Relaxed structures from a DFT study of interstitial H near the interface of orthorhombic HfO2(100) on amorphous SiO2

They can include metastable forms and reference structures, such as a clean host or a free molecule. Learned potentials proposed many of the starting structures, and made any amorphous part.

A periodic cell (HHf50O174Si37, charge -1), relaxed in r2SCAN:
262
Lattice="11.2608 0 0 0.0512 11.2991 0 0 0 25.829" pbc="T T T"
O 9.632 8.006 0.025
O 11.148 10.254 0.039
O 6.693 1.101 0.124
O 2.859 6.03 0.177
O 4.92 7.657 0.222
O 9.255 1.916 0.271
O 7.224 8.852 0.276
O 4.843 4.152 0.429
O 0.319 6.779 0.351
O 2.441 10.931 0.373
Hf 2.408 1.861 0.928
Hf 9.066 4.131 0.944
Hf 1.079 4.962 0.932
Hf 3.535 9.298 1.065
Hf 11.244 8.604 1.191
Hf 6.798 10.711 1.233
Hf 4.612 5.889 1.286
Hf 10.415 0.638 1.428
Hf 5.877 2.805 1.352
Hf 8.194 7.399 1.415
O 8.747 10.717 1.741
O 4.223 1.603 1.776
O 10.859 3.688 1.829
O 6.551 6.192 1.871
O 1.846 8.437 1.891
O 0.948 1.107 2.447
O 7.675 3.333 2.415
O 2.019 3.415 2.42
O 5.323 10.066 2.386
O 8.861 5.601 2.573
O 4.147 7.9 2.641
O 9.898 7.916 2.563
O 6.467 1.029 2.711
O 3.238 5.584 2.679
O 10.99 10.213 2.672
O 5.298 3.986 3.043
O 0.73 6.108 2.954
O 7.484 8.629 3.008
O 3.018 10.685 3.022
O 9.763 1.631 3.114
Hf 4.595 0.524 3.592
Hf 0.27 2.855 3.602
Hf 7.034 5.109 3.641
Hf 2.416 7.31 3.611
Hf 9.24 9.674 3.713
Hf 7.917 1.823 4.012
Hf 3.424 4.069 4.017
Hf 10.273 6.29 4.013
Hf 5.631 8.572 3.956
Hf 1.262 10.853 3.973
O 3.476 1.968 4.452
O 10.297 4.225 4.511
O 5.797 6.506 4.472
O 1.24 8.759 4.496
O 8.058 11.065 4.519
O 0.504 1.302 5.017
O 9.527 8.091 5.049
O 5.041 10.33 5.01
O 7.27 3.57 5.051
O 2.733 5.819 5.119
O 1.669 3.549 5.21
O 8.435 5.818 5.197
O 3.921 8.064 5.237
O 10.671 10.354 5.249
O 6.146 1.308 5.297
O 4.649 4.256 5.723
O 0.165 6.517 5.73
O 6.91 8.799 5.687
O 2.446 11.052 5.721
O 9.118 2.027 5.758
Hf 2.294 1.807 6.268
Hf 9.07 4.084 6.281
Hf 4.553 6.338 6.269
Hf 0.072 8.614 6.259
Hf 6.822 10.868 6.268
Hf 10.323 0.643 6.603
Hf 8.085 7.41 6.584
Hf 3.635 9.652 6.604
Hf 5.837 2.88 6.652
Hf 1.361 5.125 6.654
O 6.399 6.202 7.098
O 1.913 8.52 7.121
O 8.64 10.788 7.148
O 4.11 1.736 7.174
O 10.896 3.957 7.159
O 0.836 1.14 7.59
O 9.866 7.936 7.626
O 5.394 10.212 7.637
O 7.615 3.431 7.701
O 3.151 5.646 7.68
O 8.752 5.67 7.817
O 4.267 7.949 7.834
O 10.999 10.183 7.804
O 6.501 1.162 7.934
O 1.986 3.384 7.91
O 0.768 6.24 8.345
O 7.5 8.528 8.326
O 9.742 1.737 8.42
O 5.243 3.936 8.417
O 3.066 10.777 8.37
Hf 4.726 0.651 8.941
Hf 0.188 2.882 8.936
Hf 6.928 5.203 8.896
Hf 2.503 7.41 8.867
Hf 9.187 9.711 8.862
Hf 1.219 10.799 9.143
Hf 10.172 6.408 9.172
Hf 7.903 1.922 9.33
Hf 3.419 4.029 9.34
Hf 5.681 8.678 9.279
O 1.203 8.739 9.637
O 5.68 6.58 9.664
O 10.281 4.333 9.815
O 8.197 11.207 9.906
O 3.503 1.95 9.964
O 0.61 1.231 10.112
O 2.721 5.819 10.23
O 9.561 8.148 10.211
O 5.129 10.439 10.232
O 10.655 10.357 10.34
O 7.282 3.707 10.386
O 8.383 5.955 10.377
O 3.869 8.174 10.506
O 6.15 1.461 10.582
O 1.6 3.534 10.604
O 6.965 8.915 10.946
O 4.643 4.294 11.028
O 11.26 6.549 11.007
O 9.107 2.194 11.14
O 2.237 10.823 11.105
Hf 4.449 6.389 11.421
Hf 0.129 8.648 11.423
Hf 2.162 1.569 11.51
Hf 9.017 4.264 11.49
Hf 6.718 10.929 11.631
Hf 9.988 0.426 11.681
Hf 1.227 5.259 11.844
Hf 8.211 7.535 11.83
Hf 5.918 3.051 12.088
O 6.366 6.324 12.133
O 1.824 8.22 12.269
Hf 3.343 9.491 12.289
O 10.82 3.974 12.506
O 8.455 11.032 12.538
O 0.297 1.489 12.633
O 3.005 5.817 12.785
O 3.487 0.988 12.912
O 9.877 8.165 12.858
O 10.981 10.288 12.918
O 8.777 5.79 12.966
O 5.19 10.344 13.043
O 6.102 1.258 13.086
O 4.618 7.712 13.146
O 1.903 3.281 13.25
O 7.491 3.784 13.204
Si 0.282 2.88 13.453
O 4.556 3.406 13.533
O 7.281 8.231 13.525
Si 6.097 7.18 13.558
Si 4.803 0.502 13.743
O 0.817 5.844 13.758
Si 10.321 9.255 14.006
O 2.716 9.862 14.147
Si 7.851 5.126 14.158
Si 2.298 6.132 14.3
Si 3.191 3.509 14.353
O 6.492 5.964 14.597
O 0.331 8.692 14.807
O 10.973 2.715 14.899
O 2.97 4.904 15.109
O 9.185 9.589 15.098
O 2.569 7.451 15.163
Si 1.895 8.931 15.173
O 4.764 0.651 15.363
O 2.884 2.345 15.43
O 8.74 4.96 15.478
O 0.411 0.404 16.006
Si 4.119 1.818 16.331
Si 11.085 1.898 16.317
O 5.105 3.112 16.467
O 9.426 7.341 16.464
Si 9.191 8.936 16.608
Si 9.566 5.727 16.694
O 1.811 9.573 16.671
O 9.576 1.612 16.794
O 11.058 5.192 16.763
Si 0.573 10.525 17.129
O 0.641 2.775 17.343
O 7.519 2.98 17.333
O 10.444 9.68 17.349
O 7.768 9.196 17.39
Si 6.072 3.553 17.691
Si 1.065 4.407 17.657
O 3.695 1.374 17.834
Si 8.637 2.052 18.02
O 6.221 5.135 18.013
O 8.835 5.391 18.108
O 0.828 0.008 18.516
O 7.889 0.729 18.606
Si 7.083 8.829 18.839
Si 7.476 5.716 18.898
O 5.523 2.8 19.015
O 7.42 7.295 19.126
O 5.464 8.936 19.123
H 10.104 3.364 19.244
Si 4.245 1.861 19.301
O 9.386 2.701 19.279
O 0.285 4.417 19.258
O 1.165 6.901 19.702
O 7.752 9.786 19.957
Si 0.277 10.943 19.968
O 9.971 11.141 20.041
Si 8.392 11.267 19.953
O 4.731 0.552 20.1
O 0.581 9.389 20.149
Si 0.967 5.398 20.308
O 3.277 2.631 20.366
O 7.448 5.045 20.367
O 3.087 8.637 20.36
Si 4.688 8.72 20.548
Si 1.541 8.198 20.576
O 2.433 5.015 20.889
O 0.872 0.541 21.134
O 4.975 4.48 21.095
O 7.87 0.795 21.24
O 5.215 7.396 21.321
Si 3.494 3.927 21.352
Si 6.498 4.613 21.591
O 5.039 9.877 21.635
Si 4.65 0.145 21.668
O 0.067 5.531 21.671
O 7.056 3.212 22.146
O 1.125 7.907 22.125
O 3.2 0.383 22.283
Si 7.151 1.632 22.373
Si 1.648 0.689 22.517
O 5.677 1 22.578
O 6.46 5.709 22.801
Si 0.436 6.603 22.818
Si 5.454 6.98 22.865
O 3.398 3.684 22.975
O 1.406 2.163 23.141
O 4.06 6.686 23.627
O 1.2 10.913 23.643
O 8.05 1.461 23.726
O 10.351 6.816 23.688
O 6.174 8.173 23.732
O 1.58 6.16 23.872
Si 2.543 2.873 24.088
Si 2.793 6.942 24.633
O 3.336 1.76 24.938
O 2.623 8.474 25.139
Si 7.885 1.95 25.226
Si 5.862 8.675 25.215
Si 1.132 11.091 25.226
Si 10.134 6.457 25.258
O 1.89 3.593 25.46
O 10.626 4.797 25.496
O 7.4 3.446 25.614
O 5.189 10.105 25.587
O 0.584 1.261 25.757
O 8.591 5.908 25.806

A periodic cell (HHf50O174Si37, charge +1), relaxed in r2SCAN:
262
Lattice="11.2608 0 0 0.0512 11.2991 0 0 0 25.829" pbc="T T T"
O 9.647 7.979 0.006
O 11.165 10.227 0.025
O 6.708 1.084 0.138
O 2.881 6.019 0.15
O 4.939 7.64 0.208
O 9.275 1.919 0.312
O 0.352 6.774 0.316
O 7.241 8.851 0.273
O 4.852 4.143 0.421
O 2.45 10.922 0.39
Hf 2.402 1.843 0.953
Hf 9.079 4.124 0.964
Hf 1.097 4.971 0.974
Hf 3.548 9.301 1.09
Hf 11.253 8.583 1.186
Hf 4.618 5.877 1.29
Hf 6.807 10.697 1.257
Hf 10.428 0.615 1.438
Hf 5.874 2.797 1.359
Hf 8.197 7.384 1.405
O 8.758 10.707 1.748
O 4.224 1.593 1.782
O 10.872 3.693 1.848
O 6.556 6.184 1.874
O 1.857 8.419 1.884
O 0.952 1.089 2.45
O 7.671 3.32 2.424
O 2.02 3.388 2.441
O 5.318 10.048 2.394
O 3.199 5.561 2.647
O 8.861 5.589 2.576
O 4.158 7.87 2.641
O 9.895 7.903 2.552
O 6.465 1.014 2.723
O 11.001 10.192 2.67
O 0.719 6.108 2.945
O 5.288 3.995 3.035
O 7.483 8.626 3
O 3.021 10.665 3.022
O 9.769 1.617 3.12
Hf 4.596 0.509 3.602
Hf 0.263 2.839 3.615
Hf 7.034 5.096 3.643
Hf 2.42 7.297 3.61
Hf 9.243 9.66 3.708
Hf 7.92 1.808 4.017
Hf 3.418 4.056 4.012
Hf 10.267 6.28 4.016
Hf 5.636 8.554 3.959
Hf 1.264 10.834 3.976
O 3.48 1.956 4.458
O 10.296 4.216 4.52
O 5.796 6.49 4.479
O 1.242 8.742 4.496
O 8.063 11.049 4.526
O 0.506 1.282 5.02
O 9.526 8.074 5.047
O 5.044 10.313 5.015
O 7.266 3.555 5.055
O 2.735 5.801 5.108
O 1.667 3.533 5.218
O 8.43 5.805 5.202
O 3.919 8.047 5.239
O 10.671 10.337 5.248
O 6.147 1.292 5.306
O 4.647 4.24 5.727
O 0.166 6.502 5.732
O 6.911 8.783 5.691
O 2.451 11.036 5.722
O 9.119 2.015 5.763
Hf 2.294 1.789 6.267
Hf 9.065 4.069 6.281
Hf 4.551 6.318 6.264
Hf 0.071 8.596 6.253
Hf 6.821 10.85 6.268
Hf 10.32 0.625 6.598
Hf 1.354 5.107 6.65
Hf 8.082 7.395 6.583
Hf 3.636 9.633 6.601
Hf 5.832 2.864 6.652
O 6.393 6.194 7.109
O 1.91 8.505 7.126
O 4.109 1.722 7.183
O 10.892 3.944 7.165
O 8.636 10.776 7.161
O 0.829 1.124 7.588
O 9.861 7.923 7.63
O 5.393 10.194 7.643
O 7.607 3.418 7.71
O 3.143 5.629 7.682
O 8.745 5.655 7.82
O 4.265 7.932 7.842
O 10.998 10.163 7.8
O 6.499 1.143 7.95
O 1.982 3.365 7.918
O 0.763 6.223 8.35
O 7.496 8.514 8.34
O 9.735 1.721 8.429
O 5.235 3.926 8.428
O 3.066 10.762 8.372
Hf 4.721 0.628 8.937
Hf 0.178 2.864 8.929
Hf 6.918 5.19 8.891
Hf 2.497 7.391 8.857
Hf 9.188 9.695 8.857
Hf 1.215 10.779 9.128
Hf 10.164 6.394 9.163
Hf 7.894 1.91 9.329
Hf 3.41 4.015 9.33
Hf 5.676 8.662 9.277
O 1.208 8.719 9.644
O 5.668 6.561 9.684
O 10.264 4.318 9.815
O 8.224 11.201 9.946
O 3.506 1.937 9.973
O 0.616 1.209 10.102
O 2.715 5.806 10.245
O 9.555 8.132 10.22
O 5.13 10.421 10.24
O 10.661 10.332 10.332
O 7.262 3.695 10.4
O 8.37 5.948 10.38
O 3.861 8.157 10.521
O 6.147 1.442 10.601
O 1.583 3.522 10.609
O 11.252 6.532 11.008
O 6.957 8.902 10.965
O 9.1 2.19 11.147
O 4.62 4.272 11.052
O 2.247 10.801 11.105
Hf 4.444 6.369 11.424
Hf 0.129 8.627 11.409
Hf 2.163 1.54 11.486
Hf 9.005 4.253 11.466
Hf 9.949 0.401 11.649
Hf 6.712 10.915 11.641
Hf 1.229 5.251 11.826
Hf 8.205 7.529 11.822
Hf 5.889 3.029 12.082
O 6.362 6.315 12.155
O 1.813 8.192 12.291
Hf 3.341 9.46 12.269
O 10.805 3.977 12.499
O 0.273 1.464 12.616
O 8.446 11.017 12.568
O 3.008 5.771 12.818
O 3.465 0.997 12.936
O 9.873 8.147 12.87
O 10.988 10.28 12.906
O 8.766 5.776 12.973
O 6.088 1.247 13.108
O 5.166 10.335 13.052
O 1.893 3.262 13.236
O 7.452 3.768 13.225
O 4.601 7.705 13.151
Si 0.281 2.866 13.385
O 7.281 8.225 13.548
O 4.54 3.395 13.584
Si 6.082 7.193 13.56
Si 4.783 0.493 13.743
O 0.791 5.825 13.765
Si 10.33 9.253 13.984
Si 7.789 5.129 14.111
O 2.719 9.838 14.154
Si 2.275 6.092 14.299
Si 3.153 3.485 14.356
O 6.463 5.974 14.617
O 0.315 8.692 14.838
O 11.013 2.704 14.869
Si 1.902 8.889 15.15
O 9.198 9.617 15.092
O 2.866 4.85 15.168
O 2.552 7.402 15.178
O 4.75 0.656 15.379
O 2.817 2.32 15.452
O 8.683 4.986 15.475
O 0.427 0.285 15.945
Si 11.075 1.742 16.151
Si 4.073 1.804 16.324
O 5.012 3.15 16.466
O 9.396 7.384 16.518
O 9.529 1.536 16.613
Si 9.181 9.008 16.596
Si 9.391 5.798 16.671
O 1.839 9.489 16.683
O 10.825 5.087 16.991
Si 0.62 10.443 17.125
O 7.459 3.093 17.224
O 0.563 2.61 17.311
O 7.755 9.287 17.367
O 10.443 9.688 17.374
Si 5.982 3.607 17.66
Si 8.61 2.141 17.754
O 3.678 1.399 17.853
Si 11.188 3.889 18.007
O 6.088 5.192 18.032
O 8.655 5.451 18.129
O 0.964 11.292 18.466
O 9.641 3.289 18.556
H 9.094 4.212 18.561
O 8.01 1.024 18.703
Si 7.067 8.973 18.826
Si 7.276 5.841 18.944
O 5.545 2.807 18.985
O 7.352 7.412 19.105
O 5.468 9.082 19.161
Si 4.258 1.874 19.311
O 0.694 4.356 19.3
O 1.301 6.919 19.663
O 10.031 0.032 19.95
O 7.822 9.947 19.875
Si 0.37 10.956 19.933
Si 8.45 0.101 19.97
O 4.772 0.588 20.117
O 0.541 9.374 20.068
O 3.289 2.679 20.35
O 7.427 5.109 20.359
Si 1.194 5.464 20.361
O 3.092 8.753 20.411
Si 1.557 8.25 20.567
Si 4.703 8.812 20.595
O 2.656 5.111 20.897
O 1.007 0.486 21.112
O 5.09 4.347 21.176
O 8.015 0.881 21.281
O 5.231 7.453 21.306
Si 3.575 3.906 21.416
O 0.189 5.523 21.626
Si 4.715 0.218 21.702
Si 6.582 4.634 21.668
O 5.099 9.947 21.683
O 1.071 7.935 22.08
O 7.282 3.286 22.184
O 3.279 0.472 22.325
Si 7.265 1.697 22.423
Si 1.708 0.692 22.544
O 5.763 1.12 22.537
O 6.505 5.781 22.802
Si 0.454 6.613 22.817
Si 5.471 7.037 22.867
O 3.39 3.683 23.01
O 1.403 2.17 23.127
O 4.08 6.701 23.597
O 1.257 10.903 23.642
O 10.352 6.75 23.659
O 6.179 8.229 23.722
O 8.113 1.447 23.773
O 1.624 6.196 23.827
Si 2.523 2.866 24.125
Si 2.825 6.958 24.635
O 3.316 1.738 24.94
O 2.651 8.486 25.129
Si 5.87 8.684 25.229
Si 1.152 11.072 25.233
Si 7.908 1.938 25.275
Si 10.148 6.431 25.256
O 1.885 3.587 25.485
O 10.643 4.786 25.514
O 7.41 3.435 25.622
O 5.195 10.107 25.608
O 0.589 1.241 25.751
O 8.598 5.889 25.8

A periodic cell (HHf50O174Si37, net moment 1 μB), relaxed in r2SCAN:
262
Lattice="11.2608 0 0 0.0512 11.2991 0 0 0 25.829" pbc="T T T"
O 9.636 7.983 0.002
O 11.152 10.232 0.027
O 6.698 1.083 0.133
O 2.864 6.019 0.164
O 4.926 7.646 0.213
O 9.264 1.91 0.295
O 0.331 6.767 0.324
O 7.229 8.847 0.265
O 4.847 4.143 0.419
O 2.439 10.92 0.381
Hf 2.4 1.845 0.941
Hf 9.068 4.119 0.946
Hf 1.082 4.958 0.948
Hf 3.538 9.297 1.08
Hf 11.246 8.584 1.18
Hf 6.8 10.694 1.246
Hf 5.872 2.793 1.349
Hf 4.612 5.877 1.283
Hf 10.42 0.618 1.43
Hf 8.192 7.384 1.399
O 8.751 10.704 1.741
O 4.22 1.592 1.776
O 10.861 3.684 1.833
O 6.551 6.183 1.865
O 1.847 8.42 1.884
O 0.947 1.091 2.445
O 7.67 3.32 2.412
O 2.016 3.396 2.426
O 5.317 10.051 2.39
O 9.891 7.902 2.547
O 8.858 5.588 2.566
O 4.149 7.88 2.638
O 6.462 1.014 2.715
O 3.218 5.566 2.66
O 10.994 10.193 2.665
O 0.721 6.101 2.942
O 5.291 3.984 3.033
O 7.479 8.622 2.995
O 3.016 10.668 3.017
O 9.764 1.616 3.113
Hf 4.593 0.511 3.594
Hf 0.263 2.841 3.604
Hf 7.031 5.096 3.635
Hf 2.414 7.297 3.606
Hf 9.238 9.66 3.703
Hf 7.916 1.809 4.009
Hf 3.418 4.056 4.01
Hf 10.266 6.278 4.007
Hf 5.631 8.556 3.953
Hf 1.26 10.836 3.97
O 3.475 1.956 4.45
O 10.293 4.215 4.509
O 5.794 6.492 4.469
O 1.239 8.744 4.492
O 8.058 11.05 4.517
O 0.502 1.285 5.012
O 7.265 3.557 5.046
O 9.524 8.076 5.04
O 5.04 10.315 5.009
O 2.731 5.804 5.11
O 1.665 3.535 5.207
O 8.429 5.806 5.192
O 3.918 8.049 5.234
O 10.668 10.339 5.242
O 6.144 1.294 5.297
O 4.645 4.242 5.72
O 0.162 6.503 5.724
O 6.909 8.785 5.683
O 2.446 11.038 5.715
O 9.115 2.015 5.755
Hf 0.069 8.599 6.249
Hf 2.291 1.792 6.261
Hf 9.064 4.072 6.275
Hf 4.549 6.322 6.261
Hf 6.819 10.853 6.263
Hf 10.318 0.628 6.593
Hf 5.831 2.866 6.647
Hf 1.354 5.11 6.645
Hf 8.081 7.397 6.577
Hf 3.634 9.637 6.597
O 6.393 6.194 7.097
O 1.908 8.509 7.119
O 4.107 1.722 7.172
O 10.892 3.945 7.153
O 8.635 10.777 7.15
O 0.828 1.126 7.578
O 9.861 7.925 7.622
O 5.392 10.197 7.637
O 7.607 3.42 7.699
O 3.144 5.632 7.677
O 8.746 5.658 7.81
O 4.263 7.936 7.832
O 10.995 10.167 7.795
O 6.498 1.147 7.938
O 1.982 3.369 7.906
O 0.762 6.227 8.34
O 7.496 8.515 8.328
O 9.735 1.724 8.418
O 5.235 3.926 8.417
O 3.065 10.765 8.364
Hf 4.722 0.634 8.934
Hf 0.18 2.868 8.925
Hf 6.919 5.192 8.886
Hf 2.497 7.396 8.856
Hf 9.186 9.698 8.854
Hf 1.215 10.782 9.126
Hf 10.165 6.397 9.161
Hf 7.896 1.913 9.324
Hf 3.41 4.02 9.327
Hf 5.676 8.665 9.273
O 1.202 8.723 9.635
O 5.667 6.564 9.667
O 10.266 4.322 9.804
O 8.217 11.203 9.927
O 3.506 1.942 9.96
O 0.619 1.215 10.089
O 2.713 5.81 10.234
O 9.556 8.136 10.21
O 5.124 10.425 10.234
O 10.659 10.338 10.328
O 7.266 3.697 10.385
O 8.371 5.949 10.368
O 3.862 8.161 10.505
O 6.146 1.445 10.588
O 1.587 3.526 10.595
O 6.959 8.907 10.948
O 4.623 4.279 11.037
O 11.252 6.537 11.001
O 9.101 2.19 11.136
O 2.244 10.806 11.096
Hf 4.44 6.375 11.416
Hf 0.128 8.633 11.412
Hf 2.164 1.547 11.486
Hf 9.004 4.256 11.467
Hf 6.709 10.919 11.635
Hf 9.956 0.406 11.652
Hf 1.227 5.252 11.827
Hf 8.207 7.531 11.819
Hf 5.89 3.035 12.081
O 6.359 6.324 12.133
O 1.819 8.203 12.273
Hf 3.345 9.471 12.27
O 10.811 3.974 12.486
O 0.284 1.47 12.596
O 8.443 11.022 12.553
O 3.007 5.782 12.805
O 3.475 0.993 12.919
O 9.871 8.154 12.859
O 10.976 10.284 12.903
O 8.762 5.78 12.955
O 5.176 10.341 13.049
O 6.091 1.252 13.095
O 4.604 7.712 13.138
O 1.899 3.266 13.227
O 7.459 3.776 13.196
Si 0.284 2.865 13.39
Si 6.084 7.191 13.548
O 7.278 8.23 13.529
O 4.541 3.403 13.566
Si 4.789 0.499 13.745
O 0.797 5.832 13.753
Si 10.322 9.255 13.99
Si 7.805 5.124 14.116
O 2.725 9.845 14.144
Si 2.279 6.101 14.295
Si 3.16 3.489 14.356
O 6.465 5.97 14.594
O 0.328 8.695 14.806
O 11.008 2.689 14.854
Si 1.903 8.902 15.148
O 9.193 9.602 15.097
O 2.883 4.862 15.153
O 2.56 7.417 15.162
O 4.757 0.665 15.373
O 2.837 2.322 15.44
O 8.697 4.961 15.449
O 0.395 0.29 15.946
Si 11.039 1.758 16.174
Si 4.084 1.815 16.334
O 9.495 7.344 16.4
O 5.019 3.152 16.497
O 9.485 1.553 16.575
Si 9.201 8.934 16.59
Si 9.397 5.759 16.685
O 1.831 9.508 16.671
O 10.794 5.008 17.025
Si 0.596 10.451 17.118
O 7.467 3.085 17.247
O 0.561 2.617 17.298
O 7.775 9.14 17.389
O 10.444 9.654 17.368
Si 6.01 3.589 17.698
O 3.667 1.383 17.847
Si 8.653 2.171 17.81
Si 11.051 3.801 18.092
O 6.07 5.162 18.107
O 8.612 5.566 18.069
O 0.932 11.276 18.474
O 7.993 0.965 18.645
O 9.689 3.095 18.661
Si 7.064 8.904 18.856
O 5.547 2.758 19.005
Si 7.316 5.803 18.966
O 5.449 9.055 19.146
Si 4.246 1.852 19.309
O 0.67 4.313 19.319
O 7.293 7.372 19.265
O 1.267 6.894 19.665
Si 8.412 0.092 19.933
O 7.789 9.93 19.875
Si 0.332 10.936 19.935
O 10.045 11.283 19.99
O 4.721 0.55 20.115
O 0.52 9.355 20.081
Si 1.156 5.428 20.348
O 3.284 2.663 20.355
O 7.46 5.055 20.385
O 3.07 8.734 20.38
Si 1.539 8.226 20.554
Si 4.679 8.784 20.571
O 2.624 5.101 20.907
O 0.988 0.47 21.106
O 7.961 0.886 21.24
O 5.075 4.363 21.163
O 5.175 7.428 21.312
Si 3.566 3.906 21.397
O 0.172 5.512 21.638
Si 4.689 0.181 21.697
H 10.195 2.856 21.705
Si 6.574 4.62 21.661
O 5.07 9.911 21.675
O 1.087 7.92 22.085
O 7.213 3.266 22.243
O 3.259 0.434 22.342
Si 7.231 1.672 22.407
Si 1.689 0.674 22.531
O 5.738 1.073 22.542
O 6.487 5.77 22.803
Si 0.449 6.604 22.809
Si 5.449 7.018 22.86
O 3.391 3.672 23
O 1.401 2.152 23.129
O 4.069 6.685 23.621
O 1.227 10.895 23.64
O 10.348 6.762 23.657
O 6.159 8.216 23.717
O 8.091 1.409 23.759
O 1.602 6.184 23.846
Si 2.526 2.856 24.107
Si 2.808 6.948 24.637
O 3.32 1.74 24.942
O 2.633 8.478 25.135
Si 10.137 6.434 25.246
Si 5.858 8.679 25.218
Si 1.138 11.073 25.227
Si 7.898 1.927 25.25
O 1.88 3.582 25.468
O 10.63 4.782 25.497
O 7.405 3.427 25.607
O 5.186 10.105 25.602
O 0.582 1.243 25.749
O 8.591 5.889 25.794
